When Hf substituting for Ta (4-fold site) in Ta5B2P [Fmmm] (1 in 20) is calculated with r2SCAN+rVV10, the electronic density of states near the Fermi level (within about 0.4 eV) is 0.193 states/eV per atom. We ran MGGAC on rhombohedral MnCo4Ga3 [R-3m, rhombohedral] and found that its electronic density of states near the Fermi level (within about 0.4 eV) is 0.592 states/eV per atom, its spin polarization near EF is 1.31 % and its maximum spin magnetic moment on a single atom is 3.479 μ_B. We ran DFT-r2SCAN on the point defect Ag_Al^0 (site 1 of 3) in monoclinic YAg7Al5 [C2, monoclinic] (calculated in a cell of 26 atoms) and found that its electronic density of states near the Fermi level (within about 0.4 eV) is 0.300 states/eV per atom. We ran rMS-RPBEl on the point defect Na_Nb in cubic perovskite BaNbO3 (1 in every 8 substituted) (remark: doubtful) and found that its electronic density of states near the Fermi level (within about 0.4 eV) is 0.183 states/eV per atom. We ran vdW-DF-C09 on the point defect Cu_Mg in hexagonal Mg2LaZn3 [P6/mmm, hexagonal] (1 in every 12 substituted) and found that its electronic density of states near the Fermi level (within about 0.4 eV) is 0.459 states/eV per atom. When hexagonal Y3MnAl3SiGe [P-6, hexagonal] is calculated with TM, the electronic density of states near the Fermi level (within about 0.4 eV) is 0.463 states/eV per atom, the spin polarization near EF is -40.03 % and the maximum spin magnetic moment on a single atom is 2.218 μ_B. We ran DFT-r2SCAN on the point defect Al_Zn in monoclinic Ti5ZnGa2 [C2/m, monoclinic] (1 in every 4 substituted) and found that its electronic density of states near the Fermi level (within about 0.4 eV) is 0.907 states/eV per atom. We ran DFT-PBEsol on the point defect O_i^0 in orthorhombic Pd3Cu5 [Cmmm, orthorhombic] (calculated in a cell of 32 atoms) and found that its electronic density of states near the Fermi level (within about 0.4 eV) is 0.573 states/eV per atom. When the point defect Ga_W in orthorhombic NbW2MoS8 [Imm2, orthorhombic] (1 in every 4 substituted) is calculated with r2SCAN+SOC, the electronic density of states near the Fermi level (within about 0.4 eV) is 0.455 states/eV per atom. When W2TiMoSi4 [Pmm2] is calculated with rMS-RPBEl, the electronic density of states near the Fermi level (within about 0.4 eV) is 0.487 states/eV per atom. We ran MGGAC on Y2RhNi3Ga4 [C222] and found that its electronic density of states near the Fermi level (within about 0.4 eV) is 0.579 states/eV per atom. When NbWS3Se [P3m1] is calculated with HSEsol, the electronic density of states near the Fermi level (within about 0.4 eV) is 0.323 states/eV per atom. We ran r2SCAN+rVV10 on rutile tungsten dioxide [P4_2/mnm, tetragonal] and found that its electronic density of states near the Fermi level (within about 0.4 eV) is 0.277 states/eV per atom. When the point defect Cu_Zn^0 (site 3 of 3) in tetragonal MgLa2Cu3Zn4 [P-4m2, tetragonal] (calculated in a cell of 30 atoms) is calculated with DFT-r2SCAN (remark: doubtful: the cells may differ in a second way, such as a distortion that only some of them made, so their differences needn't come from the stated change), the electronic density of states near the Fermi level (within about 0.4 eV) is 0.658 states/eV per atom. When the point defect Ta_Zr^0 in rhombohedral Y3Zr3TaN8 [R-3m, rhombohedral] (calculated in a cell of 30 atoms) is calculated with optB88-vdW, the electronic density of states near the Fermi level (within about 0.4 eV) is 0.198 states/eV per atom. We ran DFT-r2SCAN on a neutral Zn-on-Ge antisite in Ba4Zn3Ge [Pmm2] (32-atom cell) and found that its electronic density of states near the Fermi level (within about 0.4 eV) is 0.830 states/eV per atom.